1. CrMoP2 in P-6m2, P-6m2 order with 6% unlike pairs: PET-OMat-S (machine-learned potential) total energy with respect to the P-6m2 configuration with 12% unlike-atom pairs 2.988 meV atom⁻¹